Relaxed structures from a DFT study of interstitial H near the interface of amorphous SiO2 on monolayer MoS2

They can include metastable forms and reference structures, such as a clean host or a free molecule. Learned potentials proposed many of the starting structures, and made any amorphous part.

A periodic cell (H9Mo16O86S32Si41, charge -1), relaxed in r2SCAN+rVV10:
184
Lattice="12.6898 0 0 0 10.9897 0 0 0 22.2049" pbc="T T T"
S 0.714 0.02 1.547
S 3.886 0.024 1.547
S 10.231 0.014 1.543
S 2.303 2.779 1.544
S 5.48 2.774 1.55
S 8.649 2.767 1.548
S 11.821 2.772 1.54
S 7.057 0.023 1.551
S 0.72 5.525 1.552
S 3.891 5.517 1.558
S 7.059 5.511 1.562
S 10.238 5.518 1.554
S 2.315 8.261 1.586
S 5.478 8.263 1.558
S 8.65 8.274 1.56
S 11.811 8.258 1.559
Mo 10.236 1.849 3.1
Mo 0.72 1.855 3.098
Mo 3.889 1.859 3.098
Mo 7.063 1.854 3.108
Mo 2.304 4.604 3.112
Mo 5.474 4.599 3.115
Mo 8.654 4.595 3.109
Mo 11.822 4.605 3.102
Mo 0.712 7.348 3.118
Mo 3.897 7.341 3.12
Mo 7.071 7.348 3.109
Mo 10.229 7.348 3.115
Mo 2.302 10.108 3.113
Mo 5.471 10.102 3.11
Mo 8.642 10.094 3.108
Mo 11.818 10.094 3.106
S 10.222 0.013 4.646
S 11.826 2.775 4.636
S 0.711 0.031 4.666
S 3.884 0.041 4.657
S 7.057 0.026 4.668
S 2.303 2.767 4.66
S 5.475 2.765 4.666
S 8.656 2.763 4.666
S 0.712 5.515 4.672
S 3.889 5.511 4.676
S 7.069 5.513 4.667
S 10.233 5.511 4.664
S 2.304 8.271 4.672
S 5.486 8.263 4.659
S 8.645 8.265 4.674
S 11.815 8.268 4.673
H 4.714 8.905 6.886
O 11.122 1.282 7.097
H 11.988 6.725 7.358
O 4.58 9.723 7.376
H 10.769 0.483 7.506
O 11.022 3.897 7.6
O 0.663 2.597 7.838
O 11.121 6.594 7.756
H 10.254 8.353 7.761
O 9.724 9.165 7.826
Si 11.716 2.489 7.994
O 7.175 9.748 8.02
Si 5.666 10.073 8.523
Si 10.914 5.194 8.588
O 3.134 1.955 8.792
Si 8.432 9.073 8.805
O 5.42 0.631 8.915
Si 1.579 2.184 9.131
O 9.428 5.26 9.189
O 8.147 7.544 9.233
O 5.444 3.169 9.409
O 6.767 5.346 9.454
Si 4.568 1.832 9.567
O 11.416 2.182 9.572
O 0.904 0.796 9.706
O 12.102 5.006 9.653
Si 8.168 6.053 9.84
O 5.478 9.158 9.838
O 4.201 5.346 10.118
O 8.649 9.946 10.145
Si 5.595 4.553 10.229
O 1.41 3.342 10.259
O 1.715 5.95 10.315
Si 12.131 0.99 10.415
O 11.145 10.698 10.407
Si 0.677 4.748 10.616
O 3.474 7.765 10.738
Si 3.158 6.219 10.971
Si 4.446 8.982 11.058
Si 9.665 10.732 11.1
O 9.201 1.3 11.234
O 4.315 1.698 11.166
O 3.487 10.273 11.207
O 8.234 5.959 11.443
O 5.842 4.4 11.822
O 12.427 1.399 11.948
O 10.72 5.902 11.904
Si 3.698 0.579 12.161
O 0.324 4.826 12.188
O 5.337 8.771 12.395
Si 8.696 2.187 12.509
O 7.071 2.252 12.459
O 9.288 3.688 12.452
Si 9.315 5.337 12.487
O 0.73 9.974 12.504
O 3.195 5.892 12.566
O 9.669 10.067 12.581
O 2.288 1.099 12.745
O 12.66 7.424 12.801
Si 0.761 0.573 12.888
Si 12.015 5.917 12.9
Si 6.148 3.43 13.07
O 4.714 0.131 13.338
Si 0.772 8.649 13.451
O 7.221 10.346 13.482
O 2.329 8.17 13.612
Si 5.699 9.847 13.565
O 9.055 1.275 13.816
O 4.799 2.867 13.779
Si 8.777 10.652 13.827
O 9.059 5.936 13.942
Si 2.861 6.672 13.95
O 6.967 4.172 14.268
O 11.521 5.528 14.349
O 0.225 0.763 14.393
O 1.684 5.929 14.804
O 4.21 6.774 14.852
O 0.242 9.154 14.91
H 10.94 7.636 15.032
O 5.44 9.14 14.983
Si 10.145 6.39 15.125
O 9.174 9.988 15.217
Si 4.279 2.948 15.317
O 2.935 3.802 15.335
Si 0.446 10.63 15.545
Si 4.792 7.923 15.831
O 3.971 1.48 15.906
Si 6.961 3.89 15.874
O 8.831 7.379 15.91
Si 1.849 4.807 15.963
O 1.976 10.767 16.03
O 7.791 2.519 16.184
O 5.394 3.663 16.252
O 10.2 5.306 16.387
Si 8.966 8.88 16.391
O 0.595 3.89 16.457
O 3.592 8.541 16.734
O 7.586 5.037 16.815
O 12.161 10.953 16.753
Si 2.873 0.812 16.878
O 5.907 7.372 16.875
O 9.889 1.206 17.146
O 2.411 5.54 17.308
O 10.277 9.018 17.334
O 7.628 9.339 17.274
Si 8.642 2.16 17.528
Si 9.084 5.035 17.494
O 1.968 1.939 17.59
Si 11.293 0.802 17.816
Si 0.74 2.976 17.811
Si 6.554 8.351 18.014
O 3.619 10.928 18.006
O 9.214 3.543 18.149
O 12.11 2.148 18.217
Si 3.729 9.321 18.152
H 7.433 0.535 18.429
O 7.704 1.436 18.636
O 9.291 6.058 18.719
O 5.254 9.081 18.696
O 12.456 8.569 18.767
Si 10.945 9.17 18.781
Si 2.079 5.321 18.892
O 1.158 3.981 19.016
O 2.507 8.817 19.08
O 11.06 10.781 19.079
O 7.349 7.663 19.237
H 4.177 4.701 19.321
O 1.263 6.556 19.516
Si 1.103 8.163 19.586
O 3.466 5.203 19.727
Si 8.834 7.21 19.732
O 9.949 8.399 19.821
O 0.816 8.677 21.093
O 8.714 6.647 21.247
H 8.025 5.997 21.41
H 1.538 8.6 21.728

A periodic cell (H9Mo16O86S32Si41, charge -1), relaxed in r2SCAN+rVV10:
184
Lattice="12.6898 0 0 0 10.9897 0 0 0 22.2049" pbc="T T T"
S 0.938 0.457 1.288
S 4.114 0.459 1.277
S 7.291 0.459 1.289
S 10.461 0.454 1.294
S 2.521 3.209 1.284
S 5.709 3.207 1.289
S 8.881 3.202 1.299
S 12.044 3.205 1.294
S 4.117 5.946 1.29
S 7.283 5.933 1.318
S 10.469 5.944 1.304
S 0.939 5.95 1.291
S 2.535 8.697 1.307
S 5.709 8.696 1.284
S 8.884 8.708 1.294
S 12.042 8.694 1.292
Mo 0.943 2.288 2.847
Mo 4.115 2.292 2.832
Mo 2.529 5.036 2.847
Mo 0.94 7.78 2.85
Mo 4.124 7.776 2.844
Mo 7.3 7.782 2.842
Mo 2.531 10.54 2.844
Mo 5.7 10.534 2.84
Mo 12.049 10.526 2.85
Mo 7.29 2.287 2.851
Mo 10.464 2.285 2.856
Mo 5.696 5.03 2.857
Mo 8.884 5.029 2.861
Mo 12.05 5.034 2.858
Mo 10.46 7.781 2.853
Mo 8.872 10.527 2.85
S 10.455 0.445 4.399
S 0.945 0.457 4.406
S 4.114 0.475 4.386
S 7.281 0.453 4.407
S 2.531 3.202 4.4
S 5.697 3.196 4.405
S 8.878 3.196 4.416
S 12.052 3.204 4.408
S 0.946 5.951 4.41
S 4.112 5.951 4.408
S 7.29 5.952 4.409
S 10.464 5.951 4.419
S 2.533 8.702 4.398
S 5.717 8.694 4.383
S 8.873 8.697 4.407
S 12.047 8.696 4.41
H 4.49 9.099 6.511
O 4.509 9.949 6.958
O 11.316 1.624 7.138
H 10.441 1.23 7.15
O 9.334 8.854 7.742
H 9.995 8.153 7.881
O 10.908 4.146 7.958
O 0.643 2.948 8.14
O 6.938 9.713 8.088
Si 11.705 2.76 8.219
H 11.984 7.044 8.158
O 11.06 6.802 8.265
Si 5.373 10.032 8.322
O 5.164 0.546 8.868
Si 8.18 9.006 8.855
Si 10.775 5.373 9.019
O 3.071 2.178 9.069
O 4.827 8.907 9.349
Si 1.517 2.388 9.408
O 7.759 7.588 9.513
O 9.269 5.439 9.577
Si 4.519 1.763 9.694
O 5.513 3.029 9.658
O 0.859 0.931 9.799
O 11.363 2.289 9.751
O 6.587 5.316 9.825
O 11.942 5.137 10.102
O 8.607 9.949 10.086
Si 7.926 6.144 10.182
O 11.083 10.757 10.365
Si 12.077 1.031 10.506
Si 5.486 4.384 10.543
O 3.988 4.986 10.45
O 1.26 3.426 10.645
O 1.611 6.014 10.724
Si 4.479 8.841 10.914
Si 0.533 4.831 11.03
Si 9.596 10.747 11.05
O 9.047 1.293 11.16
O 3.809 7.438 11.245
O 4.389 1.417 11.261
Si 3.111 6.009 11.338
O 3.407 10.001 11.265
O 8 6.125 11.801
O 5.827 9.085 11.792
O 12.387 1.262 12.081
O 5.744 4.229 12.142
Si 3.705 0.302 12.205
O 8.919 3.666 12.332
O 10.446 5.828 12.351
O 6.882 1.993 12.512
Si 8.506 2.112 12.455
O 9.666 10.118 12.535
O 0.108 4.877 12.6
O 0.692 9.839 12.619
O 2.311 0.936 12.674
Si 8.994 5.243 12.732
Si 0.8 0.446 12.947
O 2.98 5.592 12.899
O 12.338 7.435 13.09
Si 5.971 3.091 13.273
Si 11.754 5.943 13.283
Si 5.907 9.687 13.313
O 4.705 10.797 13.385
Si 0.616 8.585 13.647
O 7.322 10.335 13.646
O 9.065 1.347 13.766
O 2.096 7.926 13.826
O 4.579 2.532 13.896
Si 8.9 10.705 13.877
Si 2.624 6.444 14.235
O 8.775 5.428 14.311
O 5.611 8.466 14.317
O 0.536 0.72 14.499
H 9.351 8.074 14.517
O 6.806 3.628 14.562
O 11.311 5.672 14.818
O 0.064 9.182 15.045
O 3.993 6.54 15.085
O 1.457 5.76 15.151
O 9.482 10.196 15.244
Si 3.979 2.605 15.407
O 2.763 3.638 15.408
Si 9.83 5.644 15.546
Si 4.915 7.764 15.582
Si 0.247 10.655 15.689
O 3.427 1.176 15.898
Si 9.372 8.605 15.929
Si 6.709 3.324 16.159
Si 1.723 4.558 16.216
O 3.987 8.866 16.338
O 5.123 3.108 16.443
O 9.37 6.891 16.433
O 11.741 0.353 16.471
O 7.519 1.959 16.546
O 9.828 4.373 16.58
O 6.01 7.213 16.641
O 0.46 3.648 16.71
O 1.518 10.548 16.687
O 7.94 8.998 16.76
O 10.736 8.844 16.873
O 7.294 4.516 17.091
Si 2.612 0.63 17.184
O 2.39 5.171 17.566
Si 6.854 8.205 17.635
O 9.57 0.726 17.822
Si 8.768 4.379 17.82
Si 11.158 0.587 17.947
Si 4.054 9.261 17.913
Si 8.224 1.579 17.978
O 1.878 1.83 17.988
Si 0.553 2.791 18.113
O 3.647 10.82 18.138
Si 11.34 8.752 18.344
O 5.64 9.125 18.326
O 0.179 8.154 18.357
O 11.92 1.941 18.481
O 8.709 2.983 18.637
H 6.665 0.097 18.693
O 2.958 8.344 18.686
O 9.165 5.464 18.924
O 7.604 7.52 18.881
O 11.47 10.296 18.899
O 7.168 0.869 18.974
Si 2.061 5.013 19.16
O 0.894 3.869 19.284
O 10.338 7.873 19.273
Si 1.484 7.984 19.311
Si 9.013 6.971 19.473
H 3.859 3.814 19.725
O 1.567 6.421 19.757
O 3.384 4.602 20.001
O 1.199 8.936 20.591
O 8.849 6.914 21.088
H 1.873 8.971 21.278
H 8.067 6.441 21.393

A periodic cell (H9Mo16O86S32Si41, charge -1), relaxed in r2SCAN+rVV10:
184
Lattice="12.6898 0 0 0 10.9897 0 0 0 22.2049" pbc="T T T"
S 2.494 2.698 1.533
S 5.669 2.694 1.535
S 8.84 2.685 1.528
S 12.015 2.689 1.524
S 0.915 5.445 1.535
S 4.082 5.44 1.548
S 7.249 5.432 1.544
S 10.426 5.438 1.528
S 5.667 8.183 1.547
S 8.841 8.189 1.538
S 12.007 8.176 1.543
S 0.91 10.931 1.538
S 4.078 10.932 1.537
S 7.248 10.931 1.534
S 10.426 10.923 1.525
S 2.514 8.178 1.579
Mo 0.91 1.776 3.088
Mo 4.081 1.78 3.086
Mo 7.256 1.773 3.09
Mo 10.428 1.769 3.082
Mo 2.495 4.523 3.1
Mo 5.667 4.518 3.101
Mo 8.845 4.515 3.087
Mo 12.013 4.524 3.081
Mo 0.906 7.267 3.103
Mo 4.091 7.262 3.115
Mo 7.262 7.268 3.094
Mo 10.422 7.266 3.094
Mo 2.496 10.025 3.105
Mo 5.665 10.022 3.098
Mo 8.836 10.012 3.088
Mo 12.011 10.012 3.089
S 2.494 2.687 4.65
S 8.848 2.683 4.646
S 12.012 2.697 4.625
S 10.425 5.43 4.64
S 10.418 10.923 4.628
S 4.079 10.953 4.646
S 5.669 2.684 4.651
S 0.9 5.433 4.655
S 4.082 5.427 4.665
S 7.263 5.432 4.65
S 2.494 8.189 4.665
S 5.682 8.185 4.653
S 8.839 8.183 4.653
S 12.005 8.184 4.656
S 0.9 10.94 4.655
S 7.255 10.935 4.651
H 4.758 8.807 6.928
O 11.048 1.33 7.122
H 11.845 6.734 7.319
O 4.566 9.633 7.383
H 10.73 0.511 7.517
O 10.93 3.926 7.641
H 10.188 8.382 7.727
O 10.998 6.619 7.764
O 9.655 9.191 7.789
O 0.581 2.673 7.881
Si 11.639 2.523 8.038
O 7.142 9.856 8.063
Si 5.606 10.091 8.537
Si 10.81 5.227 8.611
O 3.053 2.069 8.824
Si 8.378 9.085 8.783
O 5.268 0.64 8.874
O 8.016 7.544 9.105
Si 1.497 2.264 9.174
O 9.321 5.282 9.221
O 5.413 3.152 9.448
O 6.636 5.375 9.452
Si 4.479 1.849 9.585
O 11.347 2.21 9.614
O 0.855 0.859 9.727
O 11.989 5.082 9.697
Si 8.036 6.096 9.794
O 5.454 9.206 9.875
O 4.071 5.27 10.161
O 8.669 9.802 10.195
O 1.299 3.414 10.314
Si 5.502 4.546 10.253
O 1.621 6.014 10.355
O 11.116 10.728 10.433
Si 12.094 1.033 10.469
Si 0.572 4.821 10.654
O 3.521 7.735 10.769
Si 3.082 6.22 11.004
O 9.052 1.235 11.147
Si 4.433 8.996 11.102
Si 9.633 10.7 11.101
O 4.238 1.689 11.178
O 3.444 10.257 11.272
O 8.105 6.068 11.412
O 5.799 4.424 11.845
O 10.562 5.959 11.922
O 12.391 1.471 11.983
Si 3.625 0.588 12.206
O 9.125 3.674 12.182
O 0.167 4.941 12.229
O 6.925 2.202 12.373
Si 8.55 2.17 12.376
Si 9.159 5.294 12.364
O 5.354 8.812 12.425
O 0.741 10.056 12.365
O 12.583 7.577 12.518
O 3.075 5.887 12.595
O 9.643 10.116 12.616
O 2.239 1.143 12.793
Si 11.911 6.146 12.799
Si 0.698 0.601 12.952
Si 6.046 3.383 13.051
Si 0.67 8.756 13.327
O 4.696 0.172 13.358
O 2.203 8.195 13.559
Si 5.681 9.893 13.599
O 7.215 10.377 13.581
O 8.973 1.385 13.742
O 4.683 2.905 13.779
Si 8.772 10.755 13.845
O 8.948 5.639 13.918
Si 2.736 6.721 13.95
O 6.948 4.014 14.255
O 0.093 0.633 14.396
O 11.472 6.104 14.359
O 12.68 9.142 14.722
O 1.573 5.992 14.836
O 4.112 6.822 14.817
Si 9.999 6.157 15.034
O 5.401 9.166 15.005
Si 4.174 3.023 15.324
O 2.816 3.851 15.327
O 9.251 10.187 15.258
O 9.373 7.578 15.479
Si 0.289 10.495 15.722
Si 4.707 7.946 15.811
O 1.927 10.936 15.789
Si 6.872 3.894 15.874
O 3.949 1.589 15.996
Si 1.762 4.869 15.992
O 5.292 3.807 16.215
O 10.098 5.163 16.308
Si 9.194 8.958 16.299
O 7.645 2.549 16.378
O 11.791 0.414 16.491
O 0.478 3.996 16.485
O 7.542 5.13 16.683
O 3.509 8.564 16.702
Si 2.733 0.864 16.793
O 5.832 7.361 16.841
H 0.442 9.598 16.924
O 7.772 9.086 17.104
O 2.371 5.575 17.329
O 10.441 9.001 17.304
O 1.804 1.962 17.543
Si 8.979 5.08 17.471
O 9.588 1.227 17.635
Si 11.169 0.921 17.847
Si 8.396 2.277 17.808
Si 0.619 3.028 17.816
Si 6.548 8.366 17.917
O 3.445 10.972 17.958
Si 3.689 9.389 18.086
O 11.948 2.295 18.279
O 9.02 3.7 18.307
O 9.234 6.32 18.451
O 5.293 9.26 18.487
H 6.733 1.08 18.731
Si 11.038 9.185 18.794
O 7.32 1.813 18.93
Si 2.106 5.292 18.919
O 1.113 4.006 19.021
O 12.449 8.422 18.991
O 11.237 10.78 19.042
O 2.585 8.798 19.11
H 4.158 4.478 19.231
O 7.257 7.751 19.24
O 1.409 6.54 19.649
Si 8.786 7.326 19.637
O 3.524 5.048 19.673
Si 1.199 8.144 19.677
O 9.879 8.521 19.757
O 8.761 6.599 21.082
O 1.013 8.723 21.181
H 8.03 6.005 21.274
H 1.827 8.832 21.682

A periodic cell (H9Mo16O86S32Si41, charge +1), relaxed in r2SCAN+rVV10:
184
Lattice="12.6898 0 0 0 10.9897 0 0 0 22.2049" pbc="T T T"
S 0.803 0.048 1.522
S 3.973 0.05 1.515
S 7.147 0.049 1.513
S 10.325 0.042 1.514
S 2.391 2.803 1.514
S 5.567 2.797 1.513
S 8.741 2.792 1.513
S 11.912 2.796 1.512
S 0.81 5.55 1.52
S 3.977 5.541 1.52
S 7.153 5.537 1.519
S 10.331 5.542 1.521
S 5.566 8.289 1.519
S 8.743 8.298 1.521
S 11.903 8.286 1.529
S 2.4 8.289 1.553
Mo 0.809 1.881 3.072
Mo 3.98 1.884 3.067
Mo 7.153 1.88 3.071
Mo 10.325 1.876 3.07
Mo 2.394 4.629 3.079
Mo 5.564 4.624 3.073
Mo 8.744 4.62 3.072
Mo 11.914 4.63 3.071
Mo 0.802 7.373 3.087
Mo 3.985 7.366 3.081
Mo 7.161 7.373 3.068
Mo 10.32 7.373 3.079
Mo 2.392 10.133 3.084
Mo 5.562 10.128 3.072
Mo 8.732 10.12 3.071
Mo 11.908 10.12 3.079
S 10.31 0.04 4.615
S 0.802 0.056 4.639
S 3.978 0.065 4.627
S 7.147 0.052 4.63
S 2.395 2.794 4.63
S 5.566 2.794 4.629
S 8.742 2.79 4.631
S 11.914 2.803 4.612
S 0.803 5.54 4.641
S 3.983 5.536 4.637
S 7.156 5.539 4.626
S 10.323 5.537 4.629
S 2.396 8.293 4.639
S 5.577 8.285 4.615
S 8.732 8.289 4.633
S 11.903 8.289 4.642
H 4.888 8.867 6.753
O 11.14 1.361 7.123
H 11.713 6.623 7.103
O 4.63 9.571 7.36
H 10.821 0.521 7.471
O 11.028 3.96 7.688
H 10.302 8.377 7.719
O 11.069 6.634 7.821
O 9.757 9.18 7.773
O 0.669 2.696 7.91
Si 11.725 2.543 8.038
O 7.231 9.842 7.997
Si 5.692 10.081 8.453
Si 10.866 5.247 8.655
Si 8.46 9.081 8.73
O 5.353 0.643 8.751
O 3.146 2.111 8.859
O 8.081 7.549 9.095
Si 1.59 2.29 9.19
O 9.377 5.28 9.286
Si 4.604 1.825 9.526
O 5.541 3.132 9.465
O 6.648 5.418 9.517
O 11.432 2.232 9.626
O 0.958 0.885 9.771
O 11.998 5.121 9.819
Si 8.076 6.113 9.793
O 5.565 9.261 9.845
O 8.745 9.808 10.149
O 1.357 3.433 10.349
Si 5.569 4.506 10.3
O 4.077 5.114 10.303
Si 12.171 1.045 10.448
O 11.217 10.729 10.408
O 1.665 6.043 10.492
Si 0.624 4.826 10.69
O 3.703 7.639 10.714
Si 4.564 8.934 11.045
Si 9.721 10.687 11.046
O 9.144 1.225 11.136
O 4.421 1.561 11.119
Si 3.164 6.187 11.073
O 3.502 10.134 11.28
O 8.168 6.101 11.425
O 5.919 4.367 11.891
O 12.454 1.448 11.999
Si 3.771 0.493 12.135
O 10.585 5.972 12.129
O 9.165 3.654 12.205
O 0.232 4.913 12.309
O 6.999 2.122 12.411
Si 8.621 2.125 12.373
Si 9.143 5.265 12.377
O 5.474 8.732 12.38
O 0.711 10.037 12.544
O 9.772 10.09 12.563
O 2.376 1.096 12.676
O 3.144 5.978 12.698
Si 0.845 0.641 12.89
Si 11.969 6.057 12.899
O 12.531 7.543 12.951
Si 6.077 3.277 13.066
O 4.795 0.076 13.331
Si 0.711 8.779 13.546
Si 5.811 9.814 13.543
O 7.333 10.328 13.505
O 9.087 1.337 13.731
O 4.664 2.774 13.693
O 2.236 8.251 13.735
Si 8.88 10.702 13.783
O 8.859 5.569 13.942
Si 2.81 6.768 14.065
O 0.458 0.878 14.434
O 6.892 3.867 14.352
O 11.432 5.739 14.543
O 1.606 6.042 14.935
O 4.143 6.858 14.985
O 5.596 9.093 14.964
O 0.071 9.291 14.953
Si 4.053 2.837 15.196
O 2.814 3.852 15.19
H 11.987 5.221 15.174
Si 9.783 6 15.152
O 9.374 10.09 15.178
O 9.409 7.495 15.516
Si 0.245 10.774 15.607
O 3.52 1.403 15.702
Si 4.834 8.015 15.887
Si 6.745 3.655 15.953
Si 1.873 4.848 16.012
O 5.168 3.414 16.23
Si 9.28 8.934 16.287
O 11.681 0.285 16.448
O 0.468 4.077 16.421
O 9.892 4.983 16.38
O 7.574 2.35 16.458
O 1.564 10.772 16.534
O 3.688 8.801 16.719
O 7.345 4.922 16.789
Si 2.638 0.907 16.965
O 5.917 7.442 16.97
O 7.89 9.129 17.103
O 10.565 8.94 17.238
O 2.517 5.404 17.383
O 1.859 2.172 17.613
Si 8.774 4.916 17.591
O 9.561 1.132 17.654
Si 11.132 0.872 17.844
Si 0.557 3.131 17.807
Si 8.304 2.098 17.898
O 3.617 0.185 18.024
Si 6.679 8.472 17.993
O 11.928 2.268 18.122
Si 3.87 9.573 18.141
O 8.877 3.541 18.415
O 9.09 6.204 18.473
O 5.472 9.452 18.523
O 0.013 8.541 18.699
Si 11.19 9.118 18.724
H 6.719 0.788 18.853
O 7.284 1.548 19.014
O 0.895 4.156 19.006
Si 2.109 5.258 18.975
O 11.3 10.729 19
O 2.752 8.958 19.124
O 7.409 7.913 19.32
O 1.603 6.658 19.545
Si 1.352 8.252 19.594
Si 8.879 7.287 19.675
O 10.127 8.338 19.682
H 3.729 3.923 19.787
O 3.378 4.813 19.861
O 0.945 8.795 21.048
O 8.871 6.588 21.114
H 8.076 6.175 21.467
H 1.579 8.716 21.775

A periodic cell (H9Mo16O86S32Si41, net moment 1 μB), relaxed in r2SCAN+rVV10:
184
Lattice="12.6898 0 0 0 10.9897 0 0 0 22.2049" pbc="T T T"
S 0.77 0.162 1.417
S 3.944 0.163 1.401
S 7.123 0.164 1.404
S 10.298 0.158 1.42
S 2.358 2.911 1.406
S 5.542 2.904 1.402
S 8.717 2.91 1.416
S 11.884 2.912 1.415
S 3.947 5.646 1.401
S 7.134 5.648 1.422
S 0.777 5.661 1.418
S 10.313 5.654 1.44
S 2.362 8.405 1.439
S 5.543 8.402 1.408
S 8.721 8.407 1.417
S 11.869 8.401 1.436
Mo 0.779 1.991 2.966
Mo 3.95 1.994 2.952
Mo 7.123 1.99 2.962
Mo 10.298 1.994 2.969
Mo 2.365 4.739 2.965
Mo 5.534 4.732 2.957
Mo 8.72 4.733 2.979
Mo 11.893 4.739 2.977
Mo 0.771 7.485 2.981
Mo 3.952 7.475 2.957
Mo 7.135 7.485 2.96
Mo 10.293 7.489 2.985
Mo 2.362 10.247 2.969
Mo 5.533 10.245 2.954
Mo 8.697 10.233 2.965
Mo 11.883 10.236 2.981
S 0.783 0.166 4.528
S 3.95 0.175 4.509
S 7.113 0.163 4.517
S 10.277 0.155 4.509
S 2.37 2.906 4.515
S 5.535 2.906 4.511
S 8.709 2.899 4.526
S 11.892 2.91 4.514
S 3.955 5.65 4.512
S 0.788 5.653 4.532
S 7.12 5.652 4.515
S 10.306 5.654 4.534
S 2.373 8.406 4.518
S 5.541 8.398 4.489
S 8.699 8.405 4.526
S 11.882 8.406 4.54
H 5.009 9.03 6.546
H 11.036 6.368 6.782
H 10.562 0.93 6.871
O 11.435 1.225 7.145
O 4.704 9.598 7.269
O 10.961 3.863 7.705
O 11.027 6.52 7.74
H 10.338 8.31 7.764
O 9.755 9.086 7.797
Si 11.767 2.504 8.043
O 0.702 2.721 7.971
O 7.269 9.835 8.068
Si 5.704 10.043 8.435
Si 10.827 5.181 8.644
O 5.352 0.589 8.813
Si 8.479 9.014 8.768
O 3.159 2.103 8.947
O 8.05 7.493 9.121
Si 1.599 2.301 9.257
O 9.345 5.203 9.311
O 5.568 3.078 9.517
O 6.613 5.373 9.543
Si 4.62 1.782 9.579
O 11.429 2.184 9.632
O 0.978 0.877 9.815
O 11.996 5.111 9.771
Si 8.052 6.054 9.812
O 5.487 9.152 9.773
O 8.788 9.707 10.21
Si 5.564 4.453 10.35
O 1.331 3.432 10.415
O 4.066 5.047 10.355
Si 12.177 1.016 10.462
O 1.665 6.025 10.497
O 11.242 10.685 10.482
Si 0.583 4.839 10.713
O 3.729 7.569 10.867
Si 3.144 6.112 11.127
Si 4.594 8.884 11.061
Si 9.742 10.621 11.09
O 9.131 1.146 11.19
O 4.466 1.517 11.178
O 3.542 10.088 11.337
O 8.116 6.041 11.439
O 5.91 4.292 11.944
O 12.47 1.422 12.021
O 10.559 5.955 12.023
Si 3.812 0.45 12.184
O 9.161 3.611 12.193
O 0.177 4.948 12.307
O 5.604 8.76 12.338
Si 8.634 2.095 12.403
Si 9.148 5.24 12.366
O 7.013 2.055 12.491
O 0.775 10.024 12.557
O 9.789 10.041 12.628
O 2.417 1.072 12.719
O 3.089 5.845 12.742
O 12.537 7.568 12.811
Si 0.882 0.625 12.883
Si 11.889 6.086 12.924
Si 6.075 3.215 13.128
O 4.831 0.034 13.387
Si 0.738 8.713 13.49
Si 5.848 9.771 13.576
O 2.243 8.159 13.74
O 7.377 10.281 13.676
O 9.135 1.314 13.774
O 4.662 2.714 13.771
Si 8.916 10.689 13.832
O 8.858 5.524 13.925
Si 2.786 6.662 14.1
O 0.479 0.851 14.444
O 6.894 3.791 14.419
O 11.406 5.943 14.473
O 0.124 9.25 14.935
O 1.609 5.998 15.024
O 4.156 6.76 14.972
O 5.581 8.999 14.953
Si 9.893 5.993 15.061
Si 4.052 2.78 15.278
O 2.881 3.863 15.318
O 9.5 10.125 15.271
O 9.323 7.465 15.466
Si 0.298 10.718 15.566
O 3.441 1.353 15.755
Si 4.832 7.915 15.876
H 10.682 10.812 15.854
Si 6.767 3.567 16.017
Si 1.846 4.81 16.104
O 11.54 0.174 16.334
O 5.207 3.259 16.316
O 9.894 4.976 16.31
Si 9.236 8.83 16.295
O 7.624 2.277 16.534
O 0.55 3.903 16.528
O 3.671 8.706 16.691
O 1.405 10.852 16.699
O 7.341 4.836 16.858
O 5.926 7.362 16.954
Si 2.642 0.872 17.077
O 7.849 9.1 17.075
O 10.534 8.865 17.236
Si 8.834 4.896 17.532
O 2.441 5.408 17.497
O 9.624 1.064 17.704
O 2.002 2.134 17.84
Si 11.169 0.779 17.923
Si 0.663 3.049 17.922
O 3.602 0.037 18.044
Si 8.39 2.08 17.957
Si 6.665 8.399 17.991
O 12.073 2.073 18.125
Si 3.849 9.428 18.141
O 9.01 3.527 18.381
O 9.135 6.191 18.413
O 0.004 8.347 18.631
O 5.426 9.298 18.552
Si 11.202 8.959 18.714
O 11.404 10.577 18.962
O 7.504 1.379 19.096
O 0.87 4.09 19.131
Si 2.079 5.206 19.088
O 2.721 8.784 19.089
O 7.429 7.856 19.301
H 6.755 1.805 19.516
Si 1.309 8.154 19.612
Si 8.877 7.196 19.664
O 10.132 8.253 19.698
O 3.421 4.692 19.816
O 1.536 6.563 19.75
H 3.49 4.772 20.774
O 8.845 6.394 21.035
O 0.845 8.886 20.956
H 8.064 6.275 21.591
H 1.409 8.854 21.746
